molybdenum diiodide [Cmce] by r2SCAN+rVV10//rev-vdW-DF2 (remark: not checked against measurements) -> Δ<sub>f</sub>G at T = 200 °C, harmonic, referenced to Mo(s) + I2(g) at p(I2) = 1 bar -0.424 eV per atom, Δ<sub>f</sub>G at T = 300 °C, harmonic, referenced to Mo(s) + I2(g) at p(I2) = 1 bar -0.369 eV per atom, Δ<sub>f</sub>G at T = 400 °C, harmonic, referenced to Mo(s) + I2(g) at p(I2) = 1 bar -0.315 eV per atom
V<sub>3</sub>B<sub>2</sub> [P4/mbm] by r2SCAN+rVV10//rev-vdW-DF2 (remark: not checked against measurements) -> harmonic-level free energy change on formation from the elements at 200 °C -0.777 eV per atom, harmonic-level free energy change on formation from the elements at 300 °C -0.770 eV per atom, harmonic-level free energy change on formation from the elements at 400 °C -0.762 eV per atom
rock-salt ZrC [Fm-3m] by rev-vdW-DF2 (remark: not checked against measurements) -> harmonic-level free energy change on formation from the elements at 200 °C -0.959 eV per atom, harmonic-level free energy change on formation from the elements at 300 °C -0.955 eV per atom, harmonic-level free energy change on formation from the elements at 400 °C -0.951 eV per atom
Hf<sub>2</sub>Al [I4/mcm] by r2SCAN+rVV10//rev-vdW-DF2 (remark: not checked against measurements) -> harmonic-level free energy change on formation from the elements at 200 °C -0.295 eV per atom, harmonic-level free energy change on formation from the elements at 300 °C -0.293 eV per atom, harmonic-level free energy change on formation from the elements at 400 °C -0.290 eV per atom
Ni<sub>2</sub>H [P-3m1] by r2SCAN+rVV10//rev-vdW-DF2 (remark: not checked against measurements) -> Δ<sub>f</sub>G at T = 200 °C, harmonic, referenced to Ni(s) + H<sub>2</sub>(g) at p(H<sub>2</sub>) = 1 bar 0.110 eV per atom, Δ<sub>f</sub>G at T = 300 °C, harmonic, referenced to Ni(s) + H<sub>2</sub>(g) at p(H<sub>2</sub>) = 1 bar 0.130 eV per atom, Δ<sub>f</sub>G at T = 400 °C, harmonic, referenced to Ni(s) + H<sub>2</sub>(g) at p(H<sub>2</sub>) = 1 bar 0.149 eV per atom
Fe2P-type palladium silicide by RPBE//rev-vdW-DF2 (remark: not checked against measurements; counts from a falsely ferromagnetic state of an element) -> harmonic-level free energy change on formation from the elements at 200 °C -0.683 eV per atom, harmonic-level free energy change on formation from the elements at 300 °C -0.686 eV per atom, harmonic-level free energy change on formation from the elements at 400 °C -0.689 eV per atom
tetragonal pentamolybdenum trisilicide [I4/mcm] by rev-vdW-DF2 (remark: not checked against measurements) -> harmonic-level free energy change on formation from the elements at 200 °C -0.369 eV per atom, harmonic-level free energy change on formation from the elements at 300 °C -0.369 eV per atom, harmonic-level free energy change on formation from the elements at 400 °C -0.369 eV per atom
V<sub>5</sub>P<sub>3</sub> [P6<sub>3</sub>/mcm] by r2SCAN+rVV10//rev-vdW-DF2 (remark: not checked against measurements) -> harmonic Gibbs free energy of formation at 200 °C from solid V and black phosphorus -0.842 eV per atom, harmonic Gibbs free energy of formation at 300 °C from solid V and black phosphorus -0.836 eV per atom, harmonic Gibbs free energy of formation at 400 °C from solid V and black phosphorus -0.829 eV per atom
MnP-type tungsten phosphide by r2SCAN+rVV10//rev-vdW-DF2 (remark: not checked against measurements) -> harmonic Gibbs free energy of formation at 200 °C from solid W and black phosphorus -0.393 eV per atom, harmonic Gibbs free energy of formation at 300 °C from solid W and black phosphorus -0.390 eV per atom, harmonic Gibbs free energy of formation at 400 °C from solid W and black phosphorus -0.388 eV per atom
fluorite-type niobium dihydride [Fm-3m] by rev-vdW-DF2 (remark: not checked against measurements) -> Δ<sub>f</sub>G at T = 200 °C, harmonic, referenced to Nb(s) + H<sub>2</sub>(g) at p(H<sub>2</sub>) = 1 bar 0.002 eV per atom, Δ<sub>f</sub>G at T = 300 °C, harmonic, referenced to Nb(s) + H<sub>2</sub>(g) at p(H<sub>2</sub>) = 1 bar 0.051 eV per atom, Δ<sub>f</sub>G at T = 400 °C, harmonic, referenced to Nb(s) + H<sub>2</sub>(g) at p(H<sub>2</sub>) = 1 bar 0.100 eV per atom
Nb<sub>4</sub>C<sub>3</sub> [Pm-3m] by optB88-vdW//rev-vdW-DF2 (remark: not checked against measurements; has imaginary modes) -> harmonic-level free energy change on formation from the elements at 200 °C -0.491 eV per atom, harmonic-level free energy change on formation from the elements at 300 °C -0.491 eV per atom, harmonic-level free energy change on formation from the elements at 400 °C -0.492 eV per atom
C15 HfZn<sub>2</sub> by r2SCAN+rVV10//rev-vdW-DF2 (remark: not checked against measurements) -> harmonic-level free energy change on formation from the elements at 200 °C -0.280 eV per atom, harmonic-level free energy change on formation from the elements at 300 °C -0.276 eV per atom, harmonic-level free energy change on formation from the elements at 400 °C -0.271 eV per atom
cubic silicon diphosphide by r2SCAN+rVV10//rev-vdW-DF2 (remark: not checked against measurements) -> harmonic Gibbs free energy of formation at 200 °C from solid Si and black phosphorus -0.162 eV per atom, harmonic Gibbs free energy of formation at 300 °C from solid Si and black phosphorus -0.159 eV per atom, harmonic Gibbs free energy of formation at 400 °C from solid Si and black phosphorus -0.157 eV per atom
TiZn<sub>16</sub> [Cmcm] by RPBE//rev-vdW-DF2 (remark: not checked against measurements) -> harmonic-level free energy change on formation from the elements at 200 °C -0.042 eV per atom, harmonic-level free energy change on formation from the elements at 300 °C -0.040 eV per atom, harmonic-level free energy change on formation from the elements at 400 °C -0.038 eV per atom
Zr<sub>2</sub>P [Cmmm] by r2SCAN+rVV10//rev-vdW-DF2 (remark: not checked against measurements) -> harmonic Gibbs free energy of formation at 200 °C from solid Zr and black phosphorus -1.193 eV per atom, harmonic Gibbs free energy of formation at 300 °C from solid Zr and black phosphorus -1.188 eV per atom, harmonic Gibbs free energy of formation at 400 °C from solid Zr and black phosphorus -1.182 eV per atom
Rh2B [Pnma] by r2SCAN+rVV10//rev-vdW-DF2 (remark: not checked against measurements) -> harmonic-level free energy change on formation from the elements at 200 °C -0.264 eV per atom, harmonic-level free energy change on formation from the elements at 300 °C -0.269 eV per atom, harmonic-level free energy change on formation from the elements at 400 °C -0.274 eV per atom